compound; symmetry; case; theory; remark; result
CuSn₂; Fm3̄m; -; PBEsol; -; "electron-phonon coupling constant λ 0.460; electrons' mean free path at 300 K 11.96 nm"
Cu₃S₂TaTe₂; Cmm2; -; r2SCAN; without LO-TO splitting; highest zone-center phonon frequency 409 cm-1
AuCuNa₂Se₂; C2/m; -; r2SCAN; -; volume 25.3 Å³/atom
SiSn; P6̄m2; at 3 GPa; GFN1-xTB (tight binding); -; volume 26.2 Å³/atom